Calculated properties

- a-Ga-Zn-O (cation ratio Ga:Zn = 5:1), O atom (bonded to 2 Ga and 1 Zn at 1.84 to 2.08 Å), defect-free quenched configuration #5: LAK on r²SCAN geometries (remark: such values missed their lab check; a learned potential made the glass) C_Q (e²qQ/h) of ¹⁷O 5.21 MHz
- hexagonal boron nitride, nitrogen–carbon defect pair (N(B)–C(B)), at the measured lattice, charge -1, C1 symmetry, atom: the defect's C, with 3 N as neighbours: r²SCAN (remark: the structure may be metastable in r2SCAN) Einstein frequency along the stiffest axis (all other atoms fixed) 1292 cm⁻¹, ν̃_E (intermediate-stiffness axis, all other atoms fixed) 1044 cm⁻¹, Einstein wavenumber along the softest principal axis (all other atoms fixed) 638 cm⁻¹
- amorphous mixed oxide of indium, gallium and zinc in the atomic proportions 3:2:1, In atom (with a share of the trapped electrons; neighbours O at 2.13, 2.21, 2.41 and 2.52 Å; nearest metal In at 2.87 Å; 5.37 Å from the defect) at interstitial H (charge -1; as a hydroxyl; nearest metals Ga at 2.3 Å, Zn at 2.6 Å, In at 2.7 Å, Ga at 2.7 Å and Ga at 3.0 Å): LAK ΔSCF on r²SCAN geometries (remark: not checked against measurements; a learned potential made the glass; it may ionize in a larger cell; metals trap two of the electrons, and in HSE06 such forms are almost never as stable as charge +1; without the cell's charged background, about 0.2 eV higher per unit of positive charge) In 3d core-level shift (CLS) from the mean In binding energy in the pristine film -0.36 eV
- BAs [F-43m], under a constant hydrostatic tension of 2 GPa, in shear on (111) along [11-2], other stresses relaxed, stress and strain counted from the hydrostatic state: GGA-PBEsol Cauchy shear stress at 1.4% shear strain 1.56 GPa, Cauchy shear stress at 3.5% shear strain 3.80 GPa, Cauchy shear stress at 7% shear strain 7.22 GPa, Cauchy shear stress at 10.5% shear strain 10.1 GPa, Cauchy shear stress at 14% shear strain 12.4 GPa, Cauchy shear stress at 17.5% shear strain 14.1 GPa
- bare Rh(111) surface, ordered monolayer of the phosphonic acid C11H25O3P (R-PO(OH)2 → RPO3H* + ½ H2, R = undecyl), 3.22 × 10¹⁴ molecules/cm², 1 per cell: BEEF-vdW on rev-vdW-DF2 geometries (remark: not checked against measurements) monolayer formation energy per molecule from the uncoated substrate and the vapor (negative values favorable) -1.76 eV, WF of the uncoated surface 5.37 eV
- amorphous Ga-Zn oxide (Ga:Zn = 1:5), Zn atom (bonded to 4 O; 3.74 Å from the defect) at an O vacancy (charge 0; the missing O was bonded to 1 Ga and 3 Zn; nearest metals Zn at 1.5 Å, Zn at 1.6 Å, Zn at 1.6 Å, Ga at 2.6 Å and Zn at 3.2 Å): LAK on r²SCAN geometries (remark: such values missed their lab check; a learned potential made the glass) ⁶⁷Zn quadrupole coupling constant (C_Q) -29.8 MHz
- cubic Y2O3 [Ia-3], Sb on Y's site, on the Y site with 6 O neighbours at a mean 2.28 Å, net spin 0 μB at charge 0 and 1 μB at charge -1, in a metastable form at charge 0: HISS + one-dimensional multiphonon theory with HSE06 coupling (remark: one charge is never the lowest (negative U); the carrier changes its orbital on the way; one vibration describes it poorly; from an extrapolated curve; such values missed their lab check badly, and real capture can be far faster) direct MPE electron capture cross section at 300 K (initial charge 0) 2.6e-17 cm²
- zirconium carbide (ZrC) [Fm-3m, No. 225], Ni solute, chemical-potential range limited by precipitation of the pure elements or by vacancies forming spontaneously, without other compounds as competing phases: optB86b-vdW on r²SCAN geometries (remark: the same calculation in r2SCAN missed its lab check) equilibrium Ea for C-vacancy-assisted diffusion from the ground-state site, Zr-rich 2.57 eV, equilibrium activation energy Q for diffusion via C vacancies in the C-rich limit, measured from its lowest-energy site 3.76 eV